Calculated properties

crystal & space group & case & theory & remark & result \\
\hline
aqueous etch step in which water breaks the Ge-H bond of SiGe (modeled as the cluster Ge(SiH$_{3}$)$_{3}$-H) & - & direct reaction in pure water with 3 more waters included explicitly, no intermediate adduct & PBE0-D3(BJ)/SMD//B3LYP-D4 & this method missed its lab check; ωB97M-V's barriers for Ge and SiGe are far above those from measured etch rates & ΔG‡ at 25 °C (maximum rise in G from the reactants or any prior minimum) 187.9 kJ mol⁻¹; base-10 logarithm of the per-bond Eyring rate (s⁻¹) in neat water at 25 °C -20.1 \\
gas-phase reaction SiH4 → SiH2 + H2 & - & - & r2SCAN+rVV10//PBE0-D3(BJ) & the same calculation in ωB97M-V missed its lab check & reaction enthalpy at 298 K 255.0 kJ mol⁻¹ \\
amorphous HfO2 with 6.7 OH per nm² & - & reaction O-H* + HfCp(NMe2)3 → O-Hf(C5H5)(NMe2)2* + HNMe2 (HfCp(NMe2)3 = (cyclopentadienyl)tris(dimethylamido)hafnium) at a full inhibitor layer of methanethiol (bound by MeSH + OH* → CH3S* + H2O; 3.3 per nm²), less one molecule per cell,, 1.19 nm² cell & HSE06-D3(BJ)//r2SCAN+rVV10 & not checked against measurements; one patch of a glass that a learned potential made & ΔE‡ relative to the separated reactants -1.05 eV; transition-state energy relative to the adsorbed state 0.46 eV; increase in TS energy caused by the inhibitor, relative to the uninhibited surface, each at its best site 0.70 eV; reaction energy from the separated reactants to the separated products -1.33 eV \\
α-alumina & R$\bar{3}$c & C atom occupying an Al lattice site, charge +2, spin 1/2, about C1 symmetry, nucleus: Al with 6 O at 1.83 to 1.97 Å, 1.86 Å from the atom with the most spin & r2SCAN on HSE06 geometries & the isotropic part lacks core polarization & ²⁷Al Fermi contact coupling A$_{iso}$ -23.5 MHz; ²⁷Al dipolar hyperfine coupling b (A$_{∥}$ = a$_{iso}$ + 2b) 0.88 MHz \\
dissociation of adsorbed Co(CH$_{2}$CHCH) into adsorbed Co and adsorbed CH$_{2}$CHCH on the mixed Al/Co-terminated CoAl(110) surface & - & - & harmonic transition-state theory on RPBE//rev-vdW-DF2 & the program warned about an electronic state & 200 °C forward rate constant, log10(k/s⁻¹) 9.0; 300 °C forward rate constant, log10(k/s⁻¹) 9.6; 400 °C forward rate constant, log10(k/s⁻¹) 10.1 \\
amorphous oxide with a metal composition of In:Ga:Zn = 4:2:3 & - & O atom (bonded to 3 In and 1 Ga; 3.55 Å from the defect) at interstitial H (charge -1; as H on metal; nearest metals In at 1.7 Å, In at 2.1 Å, Zn at 2.9 Å, Ga at 3.0 Å and In at 3.1 Å) & r²SCAN & such values missed their lab check; a learned potential made the glass; usually not the lowest form at this charge & ¹⁷O C_Q 1.47 MHz; asymmetry η$_{Q}$ of the quadrupole coupling tensor 0.56 \\
zirconium & P6$_{3}$/mmc & 1/3[1$\bar{1}$00](0001) slip & LDA on r2SCAN geometries & not checked against measurements & γ$_{us}$ (normal relaxation only) 218 mJ/m²; γ-surface energy at the full slip vector, atoms relaxed only perpendicular to the slip plane 181 mJ/m² \\
Al(CH$_{3}$)$_{3}$F adsorbate on Al-terminated RuAl(100) bearing 16.7 F atoms nm⁻² & - & slab area 1.07 × 10⁻¹⁴ cm² per cell & optB88-vdW//rev-vdW-DF2 & the same calculation in rev-vdW-DF2 missed its lab check on clean surfaces; the surface itself rearranges; an adsorbed state may be short-lived; the search may have missed a lower arrangement of the layer; it binds differently on the clean surface & shift in adsorption energy vs. the clean surface (positive if weaker) 2.33 eV \\
gaseous PdOF & - & name: fluorooxopalladium & B2GP-PLYP-D3(BJ)//ωB97X-D3(BJ) & not checked against measurements & IP_vert 11.51 eV; IP_ad 11.40 eV; EA_vert 3.26 eV; AEA 3.33 eV; vertical detachment energy (VDE) of the anion 3.48 eV \\
amorphous phase of InGaZnO$_{4}$ (270 K/ps quench) & - & O atom (bonded to 1 In and 3 Zn; to 1 In and 2 Zn without the defect; 2.60 Å from the defect) at interstitial H (charge -1; as a hydroxyl; nearest metals Ga at 2.5 Å, In at 2.7 Å, Zn at 3.0 Å, In at 3.4 Å and In at 3.5 Å) & r²SCAN & such values missed their lab check; a learned potential made the glass; it may ionize in a larger cell; metals trap two of the electrons, and in HSE06 such forms are almost never as stable as charge +1 & ¹⁷O C_Q 3.52 MHz; asymmetry η$_{Q}$ of the quadrupole coupling tensor 0.15 \\
amorphous oxide with a metal composition of In:Ga:Zn = 1:1:2 & - & O atom (bonded to 2 In, 1 Ga and 1 Zn; 3.09 Å from the defect) at an O vacancy holding two H (charge 0; as two H on metals; the missing O was bonded to 2 In and 2 Zn; nearest metals Zn at 2.1 Å, Zn at 2.2 Å, In at 2.2 Å, In at 2.5 Å and Zn at 3.5 Å) & r²SCAN & such values missed their lab check; a learned potential made the glass & ¹⁷O C_Q 3.56 MHz; asymmetry η$_{Q}$ of the quadrupole coupling tensor 0.14 \\
amorphous In-Zn oxide (In:Zn = 1:5) & - & O atom (bonded to 1 In and 3 Zn; 2.86 Å from the defect) at an O vacancy holding one H (charge +1; as H on metal; the missing O was bonded to 4 Zn; nearest metals Zn at 2.0 Å, Zn at 2.1 Å, Zn at 2.2 Å, Zn at 2.6 Å and Zn at 3.6 Å) & HSE06 on r2SCAN geometries & such values missed their lab check; a learned potential made the glass; includes a lasting rearrangement of the glass & ¹⁷O C_Q -2.44 MHz \\
the aqueous cleavage of the Ge-O bond of GeH2(GeH3)-OH (a cluster model of germanium) by F⁻ & - & 3 further explicit waters, etchant at 1 mol/L, associative path & ωB97M-V/SMD//B3LYP-D4 & this method missed its lab check; rough, as its top isn't a saddle & gas-phase ΔE$_{el}$ part of the activation Gibbs energy at 25 °C 0.7 kJ mol⁻¹; ΔΔG‡_solv (continuum model, 25 °C) 29.9 kJ mol⁻¹; ZPE correction to the activation free energy at 25 °C 0.1 kJ mol⁻¹; thermal enthalpy part of the Gibbs energy barrier at 25 °C 0.9 kJ mol⁻¹; activation entropy term −TΔS‡ at 25 °C 47.9 kJ mol⁻¹ \\
gas-phase ion-pair formation e⁻ + SiCl(NHMe) → Si(NHMe)⁺ + Cl⁻ + e⁻ & - & - & B2GP-PLYP-D3(BJ)//ωB97X-D3(BJ) & not checked against measurements & thermochemical threshold at 0 K 7.53 eV \\
otherwise H-terminated Si(001)-(2×1) with rebonded SB steps & - & reaction BH3(g) → BH2* + H* (dissociative adsorption) at the two atoms of the upper terrace's last dimer (bare Si and bare Si), slab model with a 4.73 nm² lateral cell & HSE06-D3(BJ)//r2SCAN+rVV10 with a CCSD(T) cluster correction & not checked against measurements & energy of adsorption before reaction, with negative values for bound states -1.90 eV; ΔE$_{rxn}$ from the separated reactants to the product -1.95 eV \\
pristine Mo(110) & - & C atom (bonded to 3 H and Pt) of intact adsorbed Pt(MeCp)Me3, coverage 0.89 × 10¹⁴ cm⁻² & RPBE ΔSCF on r2SCAN+rVV10 geometries & not checked against measurements; partly dissociated, with a bond stretched by over 18% & C 1s core-level shift (CLS) referenced to C bonded to 3 H and Pt in a free MeCpPtMe3 molecule, with the adsorbate-free substrate's work function added -1.39 eV \\
gas-phase electron-impact dissociative ionization NiI$_{2}$ + e⁻ → I⁺ + NiI + 2e⁻ & - & - & ωB97M-V//ωB97X-D3(BJ) & not checked against measurements; includes a large, rough spin-orbit shift & thermochemical threshold at 0 K 12.55 eV \\
5-layer stack of WS2 in AbA BcB CbC BcB CaC stacking & - & stacking sequence read from the bottom up, capital letters denote anions & HSE06-D3(BJ) on r2SCAN+rVV10 geometries & not checked against measurements & electrostatic potential of the top vacuum region relative to the bottom one -97.5 mV; out-of-plane polarization P_2D (positive upward) -0.863 pC/m \\
fcc Al symmetric tilt Σ5 (310)/[001] GB with Si solute & - & areal solute density 1/1.01 nm⁻² & GGA-PBEsol & the same calculation in r2SCAN missed its lab check & solute segregation energy to the lowest-energy site from a substitutional site in bulk Al (negative if bound) -0.21 eV \\
(100)-(2×1) Si$_{0.5}$Ge$_{0.5}$ with a single H on each dimer atom, having adsorbed 2.4 HF per nm² & - & periodic surface cell, 1.23 nm² in area & r2SCAN+rVV10 & a rebuilt layer, which a real surface needn't reach; one random arrangement of the alloy & mean Bader charge of added H bonded to 1 Ge -0.31 e; mean H-Ge bond length for added hydrogen bonded to 1 Ge 1.536 Å \\
Si(110)/SiO$_{2}$/HfO$_{2}$ stack & - & mean line of the regular Si atoms inside the Si in a stack & r2SCAN ΔSCF on HSE06 geometries & one small model of the interface & Si 2p core-level binding energy referenced to the VBM of silicon and calibrated against one experimental peak 99.26 eV \\
amorphous oxide with a metal composition of In:Ga:Zn = 1:3:2 & - & Ga atom (bonded to 4 O; 3.94 Å from the defect) at an O vacancy (charge +2; the missing O was bonded to 1 In, 1 Ga and 1 Zn; nearest metals Zn at 1.7 Å, Ga at 2.0 Å, In at 2.3 Å, Ga at 2.6 Å and Ga at 2.8 Å) & r²SCAN & such values missed their lab check; a learned potential made the glass & C_Q(⁷¹Ga) -14.9 MHz; asymmetry η$_{Q}$ of the quadrupole coupling tensor 0.79 \\
gaseous AsH(OMe) & - & name: hydrido(methoxo)arsenic & ωB97M-V//ωB97X-D3(BJ) & not checked against measurements & IP_vert 8.12 eV; IP_ad 7.91 eV; EA_vert 0.74 eV; AEA 1.01 eV; vertical detachment energy (VDE) of the anion 1.20 eV \\
rutile MgF2 & P42/mnm & interstitial O & DD-RSH-CAM & a lower state may be missing; the guest may have taken a host atom's site; the host's gap may be too wide; this method missed its lab check & (−2/−1) thermodynamic transition level above the valence band edge 9.54 eV; (−2/−1) thermodynamic transition level below the conduction band edge 4.67 eV \\
bare Cu(111) & - & reaction [C5H7O2]* + HfCp2Cl2 → Cl* + [C5H7O2]Hf(C5H5)2Cl* (HfCp2Cl2 = dichlorobis(cyclopentadienyl)hafnium) at a full inhibitor layer of acetylacetone (enol) (bound by Hacac → C5H7O2* + ½ H2; 2.7 per nm²), 1.48 nm² cell & optB88-vdW//r2SCAN+rVV10 & not checked against measurements; a product has no bond to the surface, and might desorb & adsorbed-product state energy with respect to the isolated reactants -1.64 eV \\
H$_{3}$O⁺-mediated Si–O bond hydrolysis in Si(OH)$_{3}$–OSiH$_{3}$ (SiO$_{2}$ cluster model) in aqueous solution & - & no further explicit waters, etchant at 1 mol/L, associative path & ωB97M-V/C-PCM//B3LYP-D4 & this method missed its lab check; with so few waters the separated reactants lie too high, so the etchant seems too reactive & relative Gibbs energy of the pre-reactive complex (25 °C, separated reactants as zero) -5.3 kJ mol⁻¹; ΔG‡(TS1) vs. separated reactants (Si–O formation, 25 °C) 51.3 kJ mol⁻¹; G(adduct intermediate) − G(separated reactants) at 25 °C 30.6 kJ mol⁻¹; G(TS2) − G(separated reactants) for the Si–O bond-breaking step at 25 °C 46.9 kJ mol⁻¹; Gibbs free energy of the product complex relative to the separated reactants at 25 °C 10.5 kJ mol⁻¹ \\
bare W(110) surface & - & tetrakis(dimethylamido)zirconium adsorbed on a full inhibitor layer of butanethiol (bound by BuSH → C4H9* + S* + ½ H2; 2.7 per nm²), 10 Pa gas pressure, 1.48 nm² cell & transition-state theory on optB88-vdW//r2SCAN+rVV10 & not checked against measurements; with estimated vibrations & log10 θ$_{mol}$,eq (fractional, non-reactive) at 250 °C -6.6 \\
Cl substituting for Ni at the coincidence interface of NiAl(110) with bcc Ta(110) & - & one impurity atom per 0.70 nm², near-coincidence match of 2:3 surface cells, in-plane rotation 0°, misfit accommodated by straining the tantalum 0.1% and 0.1% & RPBE & not checked against measurements; an idealized interface, with no sites tried inside the Ta; the solute relaxes over 1 Å off that site & energy of the solute at its most stable segregation site minus that on a substitutional site in bulk NiAl -1.48 eV \\
Ge & Fd-3m & interstitial Pd at the extrinsic stacking fault on (111), charge 0, relative to its lowest site in the bulk & HSE06 on r2SCAN geometries (VASP) & not checked against measurements & site energy at 1.8 Å from the fault center with 6 Ge neighbors -0.086 eV; site energy at 4.7 Å from the fault center with 6 Ge neighbors -0.087 eV \\
CH3OH adsorbed on Ir(211) precovered with 1.6 hfac per nm² & - & 1.82 nm² cell, hfac: hexafluoroacetylacetonate & rev-vdW-DF2 & this method missed its lab check on clean surfaces; the clean surface's cell may differ in width & shift in adsorption energy vs. the clean surface (positive if weaker) -0.44 eV \\
gas-phase dissociation CuCl(NMe3) → CuCl + NMe3 & - & - & B2GP-PLYP-D3(BJ)//ωB97X-D3(BJ) & not checked against measurements & bond cleavage energy at 0 K 2.03 eV \\
SrAu2Al2 & P4/nmm & r2SCAN structure & r²SCAN & - & ballistic-limit conductance per cross-sectional area, current crossing the (001) plane 0.290 ×10¹⁵ S/m²; ballistic-limit conductance per cross-sectional area, current crossing the (100) plane 0.632 ×10¹⁵ S/m²; ballistic-limit conductance per cross-sectional area, current crossing the (110) plane 0.602 ×10¹⁵ S/m²; ballistic-limit conductance per cross-sectional area, current crossing the (101) plane 0.606 ×10¹⁵ S/m²; ballistic-limit conductance per cross-sectional area, current crossing the (111) plane 0.589 ×10¹⁵ S/m² \\